First-principles data

r2SCAN gives trigonal Ir₂Ga₃ in #164 an incompressibility of 188 GPa.
r2SCAN gives NiRh2Be6 in P-3m1 an incompressibility of 184 GPa.